MACE-MPA-0 (machine-learned potential) gives Na3Ag3P2 in Pmmm, orthorhombic (remark: without LO-TO splitting) a highest optical phonon frequency at Γ of 455 cm^-1.
LDA gives YSc2In2N5 in R3m, rhombohedral (+2.4% (0001) biaxial strain) (remark: doubtful) an energy relative to the unstrained structure of 17.77 meV per atom.
HSE03 gives CoNi2WO6 in R3, rhombohedral (at p = 4 GPa) a net magnetization of 0.3 μB/atom.
MACE-MPA-0 (machine-learned potential) gives CoZrN2Cl in F222, orthorhombic ((001) plane strained biaxially by +3.6%, remaining dimensions unchanged) (remark: doubtful: it relaxed to a cell whose proportions differ from the given one's by over 8%) an energy relative to the unstrained structure of 23.21 meV per atom and an average in-plane stress (tensile positive) of 6.064 GPa.